optB88-vdW//rev-vdW-DF2 run on splitting of CHCHCCHC* into CHCHCCH* + C* on Mo/Si mixed-terminated MoSi2(110) (tetragonal phase) (remark: the same calculation in rev-vdW-DF2 missed its lab check) finished: activation barrier from the adsorbed reactant = 1.35 eV
r²SCAN run on W_Al defect at the Σ9 (221)[1-10] symmetric tilt GB in CsCl-type NiAl, number of solute atoms per unit GB area = 1.35 nm⁻² (remark: not checked against measurements; a lower structure may exist) finished: segregation energy from the same sort of site in bulk NiAl (negative if bound) (most stable site) = -0.78 eV
rev-vdW-DF2//r²SCAN+rVV10 run on ZnF2 bulk phase in P42/mnm, etch reaction ZnF2(s) + THF(g) → ZnF2(THF)(g) (remark: only r2SCAN+rVV10 has a lab check's verdict) finished: overall reaction energy per atom removed = 1.44 eV
HSE run on cubic diamond (carbon), Mg_{C}-O_{C} complex, +1 charge state, S = 3/2, symmetry close to Cs (remark: such values missed their lab check; the ground state is unsure; not corrected for spin contamination; D's sign means little) finished: zero-field splitting D (spin-spin part only) = -728 MHz, size of the zero-field splitting E (spin-spin part only) = 229 MHz
binary-encounter-Bethe (BEB) theory on Hartree-Fock orbitals with an ωB97M-V threshold run on gaseous Fe(CO)3(thf), name: tricarbonyl(tetrahydrofuran)iron (remark: not checked against measurements) finished: electron-impact ionization rate coefficient (Maxwellian electrons, kT = 2 eV) = 9.6e-16 m³/s, electron-impact ionization rate coefficient (Maxwellian electrons, kT = 3 eV) = 4.7e-15 m³/s, electron-impact ionization rate coefficient (Maxwellian electrons, kT = 5 eV) = 2.4e-14 m³/s, electron-impact ionization rate coefficient (Maxwellian electrons, kT = 10 eV) = 1.2e-13 m³/s
ωB97X-D3(BJ) run on gaseous WCl5(thf)⁺, singlet, cation of: pentachloro(tetrahydrofuran)tungsten finished: Hirshfeld charge on the W atom = 0.63 e, least positive Hirshfeld charge on one Cl atom = -0.01 e, most positive Hirshfeld charge on one Cl atom = 0.07 e, Hirshfeld charge on the tetrahydrofuran ligand = 0.38 e
HSE06 on r²SCAN geometries run on amorphous 2:3:1 indium-gallium-zinc oxide, Ga atom (bonded to 4 O; 3.34 Å from the defect) at interstitial H (charge +1; as a hydroxyl; nearest metals Ga at 2.3 Å, Ga at 2.5 Å, Ga at 2.5 Å, Ga at 2.9 Å and Zn at 3.0 Å) (remark: such values missed their lab check; a learned potential made the glass; includes a lasting rearrangement of the glass) finished: quadrupole coupling C_Q of ⁷¹Ga = 12.9 MHz
RPBE ΔSCF on r²SCAN+rVV10 geometries run on adsorbate-free Ir(111), C atom (in C11H10Co2O5; bonded to 2 C and 2 Co) of the adsorbed product of the step CCTBA → CO* + C11H10Co2O5* (CCTBA dissociates at its Co-C bond), surface coverage 0.98 nm⁻² (remark: its lab check passed, but had no case like this; the product may have lower forms) finished: core-level C 1s binding energy (from the Fermi level, calibrated to one measured line) = 283.55 eV
r²SCAN run on a-Ga-Zn-O (cation ratio Ga:Zn = 1:1), Ga atom (bonded to 4 O; 2.81 Å from the defect) at an O vacancy (charge 0; the missing O was bonded to 2 Ga and 1 Zn; nearest metals Ga at 1.6 Å, Zn at 1.7 Å, Ga at 2.8 Å, Zn at 3.0 Å and Ga at 3.2 Å) (remark: such values missed their lab check; a learned potential made the glass; the sign means little, as η is near 1) finished: quadrupole coupling C_Q of ⁷¹Ga = 26.5 MHz, field-gradient asymmetry η = 0.95
r²SCAN run on N diffusion along the Σ5(310)[001] symmetric tilt GB in bcc Ta (remark: this method missed its lab check) finished: activation energy including any defect formation (along [001]) = 1.40 eV, activation energy including any defect formation (along [1-30]) = 1.40 eV, activation energy in the easiest direction minus the bulk's = -0.15 eV, activation energy in the easiest direction minus the bulk's, plus the segregation energy = -0.67 eV
DD-PBE0 on HSE06 geometries run on wurtzite aluminium nitride, S_{N}-Zr_{Al} complex, charge -1, spin 1/2, about C1 symmetry, nucleus: Al with 4 N at 1.82 to 1.91 Å, 3.12 Å from the atom with the most spin (remark: the ground state is unsure; the isotropic part lacks core polarization) finished: isotropic ²⁷Al hyperfine coupling a = 7.91 MHz, axial ²⁷Al hyperfine coupling b (A∥ = a + 2b) = 1.03 MHz
HSE06 ΔSCF on r²SCAN+rVV10 geometries run on hydroxylated monoclinic ZrO2(-111), with 4.5 bridging OH per nm², C atom (bonded to N and 3 C; one of 2 alike) of intact adsorbed SiH2(NHtBu)2, coverage 0.75 per nm² (remark: not checked against measurements; a bond of the surface opens) finished: core-level C 1s binding-energy shift (relative to C bonded to N and 3 C in gaseous SiH2(NHtBu)2) = -0.78 eV
r²SCAN on HSE06 geometries run on alpha-aluminum(III) oxide in R-3c, rhombohedral, C_{O}-Zn_{Al} complex, charge -1, spin 1, about C1 symmetry, nucleus: Zn with 4 O at 1.95 to 2.16 Å and 1 C at 2.14 Å, part of the defect, 2.14 Å from the atom with the most spin finished: quadrupole coupling eQVzz/h of ⁶⁷Zn = 13.5 MHz, net spin on the atom (in its Voronoi cell) = 0.091 electrons
r²SCAN+rVV10 run on a-SiO2 with OH coverage of 4.1 nm⁻², surface O atom (bonded to Si, and to Ge of the adsorbate; 0.3 Å below the adsorbate-free surface's top heavy atom; one of 2 alike) beside the adsorbed product of the step O-H* + O-GeH3* → (O)2GeH2* + H2 (earlier: Ge2H6 binds at O-H and loses GeH3 as GeH4; GeH3 = germyl), surface coverage 0.69 nm⁻² (remark: one small patch, and a learned potential made the glass; the surface is metastable, as it has a lower form; the product may have lower forms) finished: bond length O-Si = 1.61 Å, bond length O-Ge (to the adsorbate) = 1.77 Å
RPBE on r²SCAN geometries run on initially bare Si(111), with adatoms and rest atoms (2×2), then modified (added H: 15.6 per nm²), recoil ejection of SiH3 from the surface, kick along the outward normal to the group SiH3 as a whole, which has 1 Si-Si bond to the surface and whose Si lies 0.73 Å below the highest atom, 1.54 nm² cell at 0 K (remark: the same calculation in r2SCAN missed its lab check on differences between elements' cohesive energies) finished: frozen-atom removal energy (to take neutral SiH3 far away with every atom frozen) = 2.68 eV
PBEsol on HSE06 geometries run on rutile germanium(IV) oxide, Co_{Ge} center, charge -2, spin 3/2, about D2h symmetry, nucleus: Ge with 6 O at 1.81 to 1.93 Å, 3.43 Å from the atom with the most spin, mean of 4 alike (remark: the isotropic part lacks core polarization) finished: isotropic ⁷³Ge hyperfine coupling a = -2.75 MHz, axial ⁷³Ge hyperfine coupling b (A∥ = a + 2b) = -0.08 MHz